Q: What does DFT-HSE06 give for Mg₂Pb₅S₅Se₂ (Cm, #8)?
A: The calculated Eg^dir is 1.327 eV.

Q: What does DFT-r2SCAN give for NiAgB2F8 (P-3m1)?
A: The V/N is 13.3 Å³/atom.

Q: What does BLYP give for NiSe₂ (Pbca, #61) (on the lattice of PdSe2)?
A: The calculated electronic band gap is 0.00 eV.

Task: estimate the MACE-MPA-0 (machine-learned potential) result for Ta₂Ni₂Zn₃ (C2/m, #12).
Answer: bulk elastic modulus 137 GPa

Task: estimate the PET-OMat-S (machine-learned potential) result for Pd₂PtAl₂ (C2, #5).
Answer: formation energy from the elements -0.70 eV atom⁻¹

Q: What does DFT-r2SCAN give for Sn3Ge2Pb7 (P3m1)?
A: The formation energy from the elements is 0.17 eV atom⁻¹.

Q: What does DFT-PBEsol give for SrO2 (Pnma) (+1.5% biaxial strain in the (010) plane, other dimensions held)?
A: The average in-plane stress (tensile positive) is 2.013 GPa.

Q: What does HSE06+D3 give for SiH₃Br (Cmc2₁, #36)?
A: The calculated Eg^dir is 6.162 eV and the hole effective mass (harmonic mean over directions) is 1.550 m0.

Task: estimate the mBEEF result for LaMn₂GeSi (I4mm, #107) (spins alternating (001) planes).
Answer: density of electronic states g(E) within roughly 0.4 eV on either side of the Fermi level 0.760 states/eV per atom and max. atomic spin moment ms 3.094 μB

Task: estimate the DFT-PBEsol result for Zr₅In₃ (Cmmm, #65).
Answer: density of electronic states g(E) within roughly 0.2 eV on either side of the Fermi level 0.878 states/eV per atom, polycrystalline shear modulus in the Voigt-Reuss-Hill approximation 40.09 GPa, E_Hill 106.3 GPa, isotropic Poisson ratio (VRH) 0.325, longitudinal sound speed in the polycrystalline material 4.474 km s⁻¹ and aggregate shear-wave velocity VS 2.276 km s⁻¹

Q: What does MACE-MPA-0 (machine-learned potential) give for NaAgO₂ (Pmmm, #47)?
A: The formation energy from the elements is -0.76 eV atom⁻¹.

Q: What does r2SCAN+D3(BJ) give for C₁₇H₂₂B₁₀ (P-1, #2) (at 1.5 GPa)?
A: The lowest zone-center optical phonon frequency (negative if imaginary) is 55.19 cm^-1.

Q: What does DFT-r2SCAN give for AgGe₂Te₃ (C2/c, #15) (-1% biaxial strain in the (010) plane)?
A: The V/N is 25.3 Å³/atom.

Q: What does DFT-r2SCAN give for CuAlSiTe₄ (I-4, #82)?
A: The V/N is 29.7 Å³/atom.

Task: estimate the rigid-ion Morse (force field) result for CaGe₄O₉ (C2, #5).
Answer: bulk elastic modulus 110 GPa

Q: What does HSE06+D3 give for LaClAt₂ (R3m, #160)?
A: The calculated electronic band gap is 2.86 eV.

Q: What does r2SCAN+rVV10 give for MnRu5Si4 (P4/mmm) (remark: not the ground state)?
A: The density of electronic states g(E) within roughly 0.2 eV on either side of the Fermi level is 0.335 states/eV per atom and the max. atomic spin moment ms is 3.717 μB.

Q: What does PET-OMat-S (machine-learned potential) give for Sc₄RuRh (I422, #97) (at 4 GPa)?
A: The elastic stiffness c44 is 12.71 GPa, the isotropic Poisson ratio (VRH) is 0.390, the longitudinal sound speed in the polycrystalline material is 4.999 km s⁻¹, the aggregate shear-wave velocity VS is 2.123 km s⁻¹ and the elastic Debye temperature θD is 266.3 K.

Q: What does DFT-PBEsol give for Fe₃Cu₅ (P2/m, #10) (at 16 GPa) (remark: doubtful)?
A: The density of electronic states g(E) within roughly 0.4 eV on either side of the Fermi level is 0.862 states/eV per atom and the max. atomic spin moment ms is 2.422 μB.

Q: What does PBEsol+SOC give for Ti₂WMn₃ (P4/mmm, #123)?
A: The density of electronic states g(E) within roughly 0.2 eV on either side of the Fermi level is 0.605 states/eV per atom, the max. atomic spin moment ms is 0.696 μB and the largest magnitude of the atomic orbital moment μL is 0.015 μB.

Task: estimate the DFT-r2SCAN result for RuMnPt₃Ni (P4mm, #99) (at 2 GPa) (remark: doubtful).
Answer: unit cell dimension a 2.746 Å, unit-cell edge length c 11.16 Å, density 15.78 g/cm³, average nearest-neighbor distance 2.668 Å and average distance from the Ru site to its 12 nearest neighbors 2.733 Å

Q: What does DFT-r2SCAN give for TaRuCoAl (Pmmm)?
A: The density of electronic states g(E) within roughly 0.2 eV on either side of the Fermi level is 0.362 states/eV per atom, the average vF is 4.319 10⁵ m/s, the spin polarization P close to the Fermi level is 88.79 %, the max. atomic spin moment ms is 1.219 μB and the mL (most magnetic element) is 0.073 μB.

Q: What does v2-sregTM give for ScRhIn5 (P4/mmm) (+1% uniaxial strain along [100])?
A: The density of electronic states g(E) within roughly 0.2 eV on either side of the Fermi level is 0.330 states/eV per atom.

Task: estimate the HSEsol result for Cd₂ZnSe₂Te (P3m1, #156).
Answer: calculated electronic band gap 1.33 eV